At the LAK on r²SCAN geometries level, an O atom (bonded to 1 In and 2 Zn; 3.47 Å from the defect) at an O vacancy holding one H (charge +1; as H on metal; the missing O was bonded to 1 In, 1 Ga and 2 Zn; nearest metals Ga at 1.9 Å, Zn at 2.4 Å, Zn at 2.5 Å, In at 2.8 Å and Ga at 3.3 Å) in a-InGaZnO$_{4}$ cooled at a rate of 270 × 10¹² K/s (remark: such values missed their lab check; a learned potential made the glass) shows a quadrupole coupling C_Q of ¹⁷O of 4.36 MHz.
According to PBEsol + Boltzmann transport with a constant mean free path, B2 OsTi (structure optimized with r2SCAN) (remark: the same calculation in r2SCAN missed its lab check) has an ordinary weak-field Hall coefficient at 295 K (negative if electron-like) of 2.87 ×10⁻¹⁰ m³/C.
According to r²SCAN with spin–orbit coupling, NP-LaPtSn (r²SCAN meta-GGA geometry, axes labelled c, a, b from longest to shortest) has a ballistic conductance per area (across the (001) plane) of 0.253 ×10¹⁵ S/m², a ballistic conductance per area (across the (100) plane) of 0.255 ×10¹⁵ S/m², a ballistic conductance per area (across the (010) plane) of 0.469 ×10¹⁵ S/m², a ballistic conductance per area (across the (110) plane) of 0.415 ×10¹⁵ S/m², a ballistic conductance per area (across the (101) plane) of 0.261 ×10¹⁵ S/m² and a ballistic conductance per area (across the (011) plane) of 0.431 ×10¹⁵ S/m².
At the DD-RSH-CAM level, interstitial C in zinc-blende GaAs (F-43m) (remark: a lower state may be missing; this method missed its lab check on levels) shows a zero phonon line (electron capture at charge +1) of 0.98 eV and a relaxation energy (electron capture at charge +1) of 0.74 eV.
According to r²SCAN+rVV10//rev-vdW-DF2, the reaction MoCp(CO)2(NO)* + O* → Mo(cyclo[CCHCHCHCH])(CO)2(NO)* + OH* on Mo(110) (remark: this method puts whole depositions too far uphill; a ligand is bound by another atom than usual) has a reaction energy (each species adsorbed separately) of 0.81 eV.
At the PBEsol ΔSCF on r²SCAN+rVV10 geometries level, an O atom (in C4H12HfO4; bonded to C and Hf; one of 3 alike) of reacted Hf(OMe)4 (split into C3H9HfO3 (on O) and CH3O (on Si)) on a-SiO$_{2}$ (4.1 F/nm²) (at a coverage of 0.69/nm²) (remark: not checked against measurements; one small patch, and a learned potential made the glass; the surface is metastable, as it has a lower form; other products may be lower) shows a core-level O 1s binding-energy shift (relative to O bonded to C and Hf in gaseous Hf(OMe)4) of -0.06 eV.
According to RPBE//rev-vdW-DF2, an adlayer of iPr-amd on Co/Si-terminated CoSi(100) (1.56 nm² cell, iPr-amd: N,N'-diisopropylacetamidinate) (remark: not checked against measurements) has a mean formation energy per adsorbate (0.6 per nm², against CH4(g), NH3(g) and H2(g)) of 7.95 eV, a mean formation energy per adsorbate (1.3 per nm², against CH4(g), NH3(g) and H2(g)) of 8.08 eV and a mean formation energy per adsorbate (1.9 per nm², against CH4(g), NH3(g) and H2(g)) of 8.89 eV.
According to rev-vdW-DF2, HNMe2 adsorbed on bare NiSi(010), in the setting Pnma, whose b is the shortest axis (molecular adsorption, coverage 0.89 nm⁻²) (remark: may include a relaxation of the slab itself; the thin slab distorts; the surface is metastable, as it has a lower form) has a shortest bond from adsorbate N to surface Si of 1.98 Å.